Simulation summary

r²SCAN predicts that tetragonal BaAu2GaAl(100) in I-4m2 (6.7 Å film) has a theoretical band gap of 0.00 eV.
mBEEF predicts that monoclinic GeSi5(010) in P21/m (7.7 Å film, hydrogen-capped) has a theoretical band gap of 1.66 eV.
HSEsol predicts that orthorhombic InGaSb2(010) in Pmn21 (18.0 Å film) has a theoretical band gap of 0.78 eV. Measurements on bulk Ga0.5In0.5Sb (alloy, F-43m) find a band gap of 0.34 eV.
ωB97X gives tetragonal Li2YLuPt2Ge2 in P-4m2 a theoretical band gap of 4.48 eV.
HSE06 predicts that rhombohedral FePt2Au(11-20) in R-3m (5.5 Å film) has a theoretical band gap of 0.00 eV.
rev-vdW-DF2 predicts that a (010)-oriented film of SrYAuSe3 (about 8 Å thick (on the ordered crystal's own axes), with Te for the outermost Se) has a theoretical band gap of 1.13 eV.
HSE06 predicts that the (110) surface of Ir8Cu in I4/mmm (22.9 Å film) has a theoretical band gap of 0.00 eV.
LDA gives tetragonal AuHf(001) in P4/nmm (12.5 Å film) a theoretical band gap of 0.00 eV.
PBE0 gives orthorhombic InAlGaN3 in Pmn21 a theoretical band gap of 2.93 eV.
HSE06 predicts that a (010)-oriented film of Ag3MnF7 (about 11 Å thick (on the ordered crystal's own axes), with Na for the outermost Ag) has a theoretical band gap of 2.26 eV.
HSE12 gives trigonal MgScIr2Ga2 in P-3m1 a theoretical band gap of 0.00 eV.
rev-vdW-DF2 gives rhombohedral IrPd2Sn4(10-11) in R-3m (10.8 Å film) a theoretical band gap of 0.00 eV.
r²SCAN predicts that a (110) film of Pt3Ag7 (about 9 Å thick ({111} on the underlying cubic axes), with Cu for the outermost Ag) has a theoretical band gap of 0.00 eV.
rVV10 predicts that a two-dimensional (2D) nanosheet of monoclinic IrNiSe4 in C2/m (3 layers) has a theoretical band gap of 0.00 eV.
HSE06 gives the (010) surface of Al5PAsSb3 in Imm2 (6.3 Å film) a theoretical band gap of 0.37 eV.
PBEsol gives cubic Ti4MnSe8(001) in F-43m (10.4 Å film) a theoretical band gap of 0.00 eV.